Computed values

CuGaSnSe4 (space group I-4), on the lattice of CuAlSnSe4 | PET-OMat-S (machine-learned potential) | wavenumber of the lowest-lying optical phonon at the Brillouin zone centre (negative if imaginary): 64.36 cm^-1
V<sub>4</sub>NbSi<sub>4</sub> (space group I4/m) | r²SCAN | wavenumber of the lowest-lying optical phonon at the Brillouin zone centre (negative if imaginary): -187.6 cm^-1
FeRh<sub>2</sub>In (space group P4/mmm), -4.5% strain along the [100] axis, no transverse cell relaxation | r²SCAN | wavenumber of the lowest-lying optical phonon at the Brillouin zone centre (negative if imaginary): 145.0 cm^-1
VIrO4 (space group Cmmm) | GGA-PBEsol | wavenumber of the lowest-lying optical phonon at the Brillouin zone centre (negative if imaginary): -64.02 cm^-1
HfRuNiAl (space group F-43m) | optB86b-vdW | wavenumber of the lowest-lying optical phonon at the Brillouin zone centre (negative if imaginary): 179.9 cm^-1
CdZn3S2Se2 (space group Pm) | GGA-PBEsol | wavenumber of the lowest-lying optical phonon at the Brillouin zone centre (negative if imaginary): 47.05 cm^-1 | mean high-frequency relative permittivity: 6.709 | long-wavelength index of refraction (isotropic average): 2.590
VAgZn<sub>2</sub> (space group P4/mmm) | PET-OMAD-S (machine-learned potential) | wavenumber of the lowest-lying optical phonon at the Brillouin zone centre (negative if imaginary): 95.51 cm^-1
Sc3Ir2Ag (space group Cmmm) | GGA-PBEsol | wavenumber of the lowest-lying optical phonon at the Brillouin zone centre (negative if imaginary): 46.88 cm^-1 | e-ph coupling constant: 0.240 | electronic mean free path at T = 300 K: 11.17 nm
Cr3Si-type Ti<sub>3</sub>Pt, at 4.5 GPa | rVV10 | wavenumber of the lowest-lying optical phonon at the Brillouin zone centre (negative if imaginary): 114.6 cm^-1
La<sub>2</sub>Cr<sub>2</sub>O<sub>3</sub>Se<sub>2</sub> (space group I4/mmm), with the lattice vectors of La<sub>2</sub>Cr<sub>2</sub>O<sub>3</sub>S<sub>2</sub> | r²SCAN | wavenumber of the lowest-lying optical phonon at the Brillouin zone centre (negative if imaginary): 73.49 cm^-1
SrB<sub>2</sub>SiS<sub>6</sub> (space group P1), with the lattice vectors of BaB<sub>2</sub>SiS<sub>6</sub> | GGA-PBEsol | wavenumber of the lowest-lying optical phonon at the Brillouin zone centre (negative if imaginary): 68.65 cm^-1 | mean high-frequency relative permittivity: 6.049 | long-wavelength index of refraction (isotropic average): 2.459
Ni3Sn (space group P63/mmc), +2.4% uniaxial strain along [1-100] | GGA-PBEsol | wavenumber of the lowest-lying optical phonon at the Brillouin zone centre (negative if imaginary): 97.11 cm^-1
TiIrRuCu (space group Pmmm) | PET-OMAD-S (machine-learned potential) | wavenumber of the lowest-lying optical phonon at the Brillouin zone centre (negative if imaginary): 133.4 cm^-1
LuPd2Ag (space group P4/mmm), on the lattice of ScPd2Ag | r²SCAN | wavenumber of the lowest-lying optical phonon at the Brillouin zone centre (negative if imaginary): 119.1 cm^-1
Pb<sub>3</sub>SnSeTe<sub>3</sub> (space group P4/mmm), +3% biaxial strain in (001), no Poisson relaxation | GGA-PBEsol | wavenumber of the lowest-lying optical phonon at the Brillouin zone centre (negative if imaginary): -58.40 cm^-1
hexagonal vanadium diboride, shear strain of +4.5% between the [0001] and [1-100] directions | r²SCAN | wavenumber of the lowest-lying optical phonon at the Brillouin zone centre (negative if imaginary): 433.8 cm^-1
TaZr2Mn (space group Immm) | MACE-MPA-0 (machine-learned potential) | wavenumber of the lowest-lying optical phonon at the Brillouin zone centre (negative if imaginary): 50.90 cm^-1
RbCsTl<sub>2</sub>BrCl<sub>3</sub> (space group Pm) | PET-OMAD-S (machine-learned potential) | wavenumber of the lowest-lying optical phonon at the Brillouin zone centre (negative if imaginary): 20.45 cm^-1
InHfF<sub>5</sub> (space group Imm2), with the lattice vectors of InTiF<sub>5</sub> | GGA-PBEsol | wavenumber of the lowest-lying optical phonon at the Brillouin zone centre (negative if imaginary): -82.75 cm^-1 | mean high-frequency relative permittivity: 2.713 | long-wavelength index of refraction (isotropic average): 1.647
Ti<sub>2</sub>Ge (space group P4/nmm) | PET-MAD-S 1.6 (machine-learned potential) | wavenumber of the lowest-lying optical phonon at the Brillouin zone centre (negative if imaginary): 115.3 cm^-1
Pb<sub>4</sub>SSe<sub>2</sub>Te (space group R3m), at 2 GPa | GFN1-xTB (tight binding) | wavenumber of the lowest-lying optical phonon at the Brillouin zone centre (negative if imaginary): 26.86 cm^-1
Sn2PtSe6 (space group P-3m1) | r2SCAN+rVV10 | wavenumber of the lowest-lying optical phonon at the Brillouin zone centre (negative if imaginary): 19.92 cm^-1
TaVTi4Ga2 (space group I4/mmm), +2% biaxial strain in the (001) plane, other dimensions held | SevenNet-l3i5 (machine-learned potential) (remark: doubtful: it relaxed to a cell whose proportions differ from the given one's by over 8%) | wavenumber of the lowest-lying optical phonon at the Brillouin zone centre (negative if imaginary): -38.95 cm^-1
Sb4GaNAs4 (space group I-4) | MACE-MPA-0 (machine-learned potential) (remark: doubtful: it relaxed to a cell whose proportions differ from the given one's by over 8%) | wavenumber of the lowest-lying optical phonon at the Brillouin zone centre (negative if imaginary): 17.07 cm^-1
Cd<sub>4</sub>Se<sub>2</sub>STe (space group Pm) | GGA-PBEsol | wavenumber of the lowest-lying optical phonon at the Brillouin zone centre (negative if imaginary): 25.62 cm^-1
KZn2BO3Cl2 (space group R32), +1.5% biaxial strain in the (0001) plane | PBE0 | wavenumber of the lowest-lying optical phonon at the Brillouin zone centre (negative if imaginary): 48.15 cm^-1
Ga<sub>4</sub>AlAs<sub>3</sub>N<sub>2</sub> (space group C2) | PET-OMAD-S (machine-learned potential) | wavenumber of the lowest-lying optical phonon at the Brillouin zone centre (negative if imaginary): 103.1 cm^-1
SrAuP (space group P-6m2) | PET-MAD-S 1.6 (machine-learned potential) | wavenumber of the lowest-lying optical phonon at the Brillouin zone centre (negative if imaginary): 47.99 cm^-1
In<sub>6</sub>As<sub>5</sub>N (space group P31m), +1% biaxial strain in (10-10), no Poisson relaxation | GFN1-xTB (tight binding) | wavenumber of the lowest-lying optical phonon at the Brillouin zone centre (negative if imaginary): 23.52 cm^-1
Al<sub>3</sub>BAs<sub>3</sub>Sb (space group P3m1), with the lattice vectors of Al<sub>3</sub>BP<sub>3</sub>Sb | MACE-MPA-0 (machine-learned potential) | wavenumber of the lowest-lying optical phonon at the Brillouin zone centre (negative if imaginary): 43.01 cm^-1
TiCo<sub>3</sub>Zn<sub>2</sub> (space group P4/mmm) | GGA-PBEsol | wavenumber of the lowest-lying optical phonon at the Brillouin zone centre (negative if imaginary): 135.8 cm^-1
TiTa<sub>4</sub>Mo (space group C2/m), +1.5% strain along the [100] axis, no transverse cell relaxation | r²SCAN | wavenumber of the lowest-lying optical phonon at the Brillouin zone centre (negative if imaginary): 99.65 cm^-1